DFT (r2SCAN) predicts that a Si dangling bond (backed by three O) with As in place of the Si near the interface of SiO2 on Si0.5Ge0.5(001) strained to Si (3.2 Å into the amorphous SiO2 from interface 2) (remark: one site in one model; shallow levels aren't counted) has a charge state stable throughout the band gap of Si0.5Ge0.5 of 0.00 e.

DFT (r2SCAN) predicts that a Si dangling bond (backed by two Si and one Ge) with added OH near the interface of HfO2/SiO2 on Si0.5Ge0.5(001) strained to Si (0.6 Å into the Si0.5Ge0.5 from interface 1, the upper (001) face of Si0.5Ge0.5 against SiO2) (remark: one site in one model; shallow levels aren't counted; a lower structure may be missing; its depth differs with its charge) has a charge state stable throughout the band gap of Si0.5Ge0.5 of 0.00 e.